First-principles data

PBE gives NaLiTaVO6 (#146) (+1.2% biaxial strain in the (11-20) plane) (remark: doubtful) a CBM effective mass of 2.05 m_e. LDA gives InAl2F9 (P4/mmm) (at 6 GPa) a CBM effective mass of 0.68 m_e. PBE+D3(BJ) gives montroydite (HgO) (+1.5% shear strain between [001] and [100]) (remark: doubtful) a CBM effective mass of 1.25 m_e. PBE gives W3MoTe8 (P-6m2) (+2.4% uniaxial strain along [11-20], other dimensions held) a CBM effective mass of 0.76 m_e.